Calculated properties

| Formula | Case | Method | Remark | Result |
|---|---|---|---|---|
| gaseous SiFBrI | name: bromofluoroiodosilyl radical | binary-encounter-Bethe (BEB) theory on G0W0 levels//ωB97X-D3(BJ) | this method missed its lab check | maximum total electron-impact ionization cross section 13.3 Å² |
| gaseous GeCl2I2 | name: dichlorodiiodogermane | binary-encounter-Bethe (BEB) theory on Hartree-Fock orbitals with an ωB97M-V threshold | this method missed its lab check | maximum total electron-impact ionization cross section 18.4 Å² |
| gaseous InHCl2 | name: dichlorohydridoindium | binary-encounter-Bethe (BEB) theory on Hartree-Fock orbitals with an ωB97M-V threshold | this method missed its lab check | maximum total electron-impact ionization cross section 10.2 Å² |
| gaseous AlH2(CF3) | name: dihydrido(trifluoromethyl)aluminium | binary-encounter-Bethe (BEB) theory on Hartree-Fock orbitals with an ωB97M-V threshold | this method missed its lab check | maximum total electron-impact ionization cross section 7.59 Å² |
| gaseous ClF5 | name: chlorine pentafluoride | binary-encounter-Bethe (BEB) theory on Hartree-Fock orbitals with an ωB97M-V threshold | this method missed its lab check | maximum total electron-impact ionization cross section 7.20 Å² |
| gaseous InEt | name: ethylindium | binary-encounter-Bethe (BEB) theory on G0W0 levels//ωB97X-D3(BJ) | this method missed its lab check | maximum total electron-impact ionization cross section 11.4 Å² |
| gaseous Hf(NMe2)3(OSiH3) | name: tris(dimethylamido)(siloxo)hafnium | binary-encounter-Bethe (BEB) theory on Hartree-Fock orbitals with an ωB97M-V threshold | not checked against measurements | maximum total electron-impact ionization cross section 32.6 Å²; electron impact energy at maximum σ_ion 76 eV |
| gaseous Ni(PF3)4 | name: tetrakis(trifluorophosphine)nickel | binary-encounter-Bethe (BEB) theory on G0W0 levels//ωB97X-D3(BJ) | not checked against measurements | maximum total electron-impact ionization cross section 26.9 Å²; electron impact energy at maximum σ_ion 115 eV |
| gaseous CHCl2I | name: dichloroiodomethane | binary-encounter-Bethe (BEB) theory on G0W0 levels//ωB97X-D3(BJ) | this method missed its lab check | maximum total electron-impact ionization cross section 14.4 Å² |
| gaseous Si(NH2) | name: amidosilicon | binary-encounter-Bethe (BEB) theory on G0W0 levels//ωB97X-D3(BJ) | this method missed its lab check | maximum total electron-impact ionization cross section 6.95 Å² |
| gaseous TiHF2 | name: difluorohydridotitanium | binary-encounter-Bethe (BEB) theory on G0W0 levels//ωB97X-D3(BJ) | not checked against measurements | maximum total electron-impact ionization cross section 6.37 Å²; electron impact energy at maximum σ_ion 100 eV |
| gaseous TiF4(OH2) | name: aquatetrafluorotitanium | binary-encounter-Bethe (BEB) theory on G0W0 levels//ωB97X-D3(BJ) | not checked against measurements | maximum total electron-impact ionization cross section 10.3 Å²; electron impact energy at maximum σ_ion 112 eV |
| gaseous ZrCl3(dmp) | name: trichloro(3-dimethylaminopropyl)zirconium | binary-encounter-Bethe (BEB) theory on G0W0 levels//ωB97X-D3(BJ) | not checked against measurements | maximum total electron-impact ionization cross section 31.5 Å²; electron impact energy at maximum σ_ion 71 eV |
| gaseous GeMeBr | name: bromo(methyl)germanium | binary-encounter-Bethe (BEB) theory on G0W0 levels//ωB97X-D3(BJ) | this method missed its lab check | maximum total electron-impact ionization cross section 11.7 Å² |
| gaseous Si(OH)(OEt)2 | name: diethoxo(hydroxo)silicon | binary-encounter-Bethe (BEB) theory on G0W0 levels//ωB97X-D3(BJ) | this method missed its lab check | maximum total electron-impact ionization cross section 20.1 Å² |
| gaseous SiH3(SiMe3) | name: (trimethylsilyl)silane | binary-encounter-Bethe (BEB) theory on Hartree-Fock orbitals with an ωB97M-V threshold | this method missed its lab check | maximum total electron-impact ionization cross section 16.4 Å² |
| gaseous GeBrI3 | name: bromotriiodogermane | binary-encounter-Bethe (BEB) theory on Hartree-Fock orbitals with an ωB97M-V threshold | this method missed its lab check | maximum total electron-impact ionization cross section 21.7 Å² |
| gaseous AlMe(CF3) | name: methyl(trifluoromethyl)aluminium | binary-encounter-Bethe (BEB) theory on G0W0 levels//ωB97X-D3(BJ) | this method missed its lab check | maximum total electron-impact ionization cross section 11.2 Å² |
| gaseous Mo(NtBu)2 | name: bis(tert-butylimido)molybdenum | binary-encounter-Bethe (BEB) theory on G0W0 levels//ωB97X-D3(BJ) | not checked against measurements; a ground state's spin is unsure | maximum total electron-impact ionization cross section 35.1 Å²; electron impact energy at maximum σ_ion 70 eV |
| gaseous ZrF(OH)2 | name: fluorodihydroxozirconium | binary-encounter-Bethe (BEB) theory on G0W0 levels//ωB97X-D3(BJ) | not checked against measurements | maximum total electron-impact ionization cross section 10.2 Å²; electron impact energy at maximum σ_ion 88 eV |
| gaseous GeH3(NMe2) | name: (dimethylamino)germane | binary-encounter-Bethe (BEB) theory on Hartree-Fock orbitals with an ωB97M-V threshold | this method missed its lab check | maximum total electron-impact ionization cross section 12.3 Å² |
| gaseous WF3Cl3 | name: trichlorotrifluorotungsten | binary-encounter-Bethe (BEB) theory on G0W0 levels//ωB97X-D3(BJ) | not checked against measurements | maximum total electron-impact ionization cross section 17.0 Å²; electron impact energy at maximum σ_ion 85 eV |
| gaseous AsH2(OMe) | name: methoxyarsine | binary-encounter-Bethe (BEB) theory on Hartree-Fock orbitals with an ωB97M-V threshold | this method missed its lab check | maximum total electron-impact ionization cross section 8.54 Å² |
| gaseous InCpCl2 | name: dichloro(cyclopentadienyl)indium | binary-encounter-Bethe (BEB) theory on Hartree-Fock orbitals with an ωB97M-V threshold | this method missed its lab check | maximum total electron-impact ionization cross section 20.0 Å² |